DFT results

## intermetallic Ba4PdCuZn2 (P-6m2), (11-20) slab, 8.9 Å film
DFT-r2SCAN results
mean distance to the nearest neighbour: 2.863 Å
distance between the film's outermost nuclei: 6.893 Å
shortest distance between two atoms: 2.446 Å

## intermetallic TaPd8 (I4/mmm), (100) slab, 4.1 Å film
DFT-r2SCAN results
mean distance to the nearest neighbour: 2.653 Å
distance between the film's outermost nuclei: 2.638 Å
shortest distance between two atoms: 2.591 Å

## magnesium zinc nitride (Mg2ZnN2) (I4/mmm), (100) slab, 7.8 Å film
DFT-r2SCAN results
mean distance to the nearest neighbour: 1.910 Å
distance between the film's outermost nuclei: 6.795 Å
shortest distance between two atoms: 1.810 Å

## intermetallic Ru3Co2Ni2 (Cm), (010) slab, 5.1 Å film
DFT-PBEsol results
mean distance to the nearest neighbour: 2.404 Å
distance between the film's outermost nuclei: 3.623 Å
shortest distance between two atoms: 2.365 Å

## intermetallic Mg5MnPt6 (Immm), (001) slab, 18.7 Å film
DFT-r2SCAN results
mean distance to the nearest neighbour: 2.695 Å
distance between the film's outermost nuclei: 17.11 Å
shortest distance between two atoms: 2.596 Å

## Ga4BP4Sb, film with its surfaces parallel to the (11-20) planes, about 8 Å thick (on the ordered crystal's own axes), with N for the outermost P
DFT-PBEsol results
mean distance to the nearest neighbour: 2.030 Å
height between the outermost atoms: 6.956 Å
distance from a replaced site to the nearest atom of the rest of the film: 1.865 Å

## intermetallic Au2Cu2Sn (P4/mbm), (100) slab, 6.9 Å film
DFT-r2SCAN results
mean distance to the nearest neighbour: 2.550 Å
distance between the film's outermost nuclei: 5.841 Å
shortest distance between two atoms: 2.411 Å

## magnesium zinc oxide (MgZn2O3) (Cc), (010) slab, 9.6 Å film
DFT-HSE06 results
mean distance to the nearest neighbour: 1.924 Å
distance between the film's outermost nuclei: 8.038 Å
shortest distance between two atoms: 1.849 Å

## uranium copper arsenide (UCuAs2) (P4/nmm), (100) slab, 5.9 Å film
DFT-PBEsol results
mean distance to the nearest neighbour: 2.597 Å
distance between the film's outermost nuclei: 3.947 Å
shortest distance between two atoms: 2.387 Å

## zinc bismuth oxide (ZnBi2O6) (P-31m), (11-20) slab, 10.9 Å film
DFT-HSE06 results
mean distance to the nearest neighbour: 2.016 Å
distance between the film's outermost nuclei: 10.37 Å
shortest distance between two atoms: 1.886 Å

## manganese tin sulfide (MnSnS4) (P2/m), 2D sheet, 3 layers
rVV10 results
mean distance to the nearest neighbour: 2.427 Å
height between the outermost atoms: 13.94 Å
mean spacing of the layers: 5.545 Å

## Y4InSnC2 (P-6m2), (11-20) surface, 5.4 Å film
DFT-r2SCAN results
mean distance to the nearest neighbour: 2.506 Å
distance between the film's outermost nuclei: 3.457 Å
shortest distance between two atoms: 2.289 Å

## intermetallic Hf2CrRh (P4/mmm), (110) slab, 6.8 Å film
DFT-r2SCAN results
mean distance to the nearest neighbour: 2.739 Å
distance between the film's outermost nuclei: 4.630 Å
shortest distance between two atoms: 2.668 Å

## intermetallic NiCu5Al4 (Cm), (010) slab, 8.1 Å film
DFT-r2SCAN results
mean distance to the nearest neighbour: 2.413 Å
distance between the film's outermost nuclei: 6.276 Å
shortest distance between two atoms: 2.335 Å

## intermetallic TaNi5 (C2/m), (100) slab, 15.2 Å film
DFT-r2SCAN results
mean distance to the nearest neighbour: 2.476 Å
distance between the film's outermost nuclei: 13.84 Å
shortest distance between two atoms: 2.453 Å

## Ca2Au6Sb, (10-10) film, about 11 Å thick (on the ordered crystal's own axes), with Ag for the outermost Au
DFT-PBEsol results
mean distance to the nearest neighbour: 2.805 Å
height between the outermost atoms: 9.733 Å
distance from a replaced site to the nearest atom of the rest of the film: 2.697 Å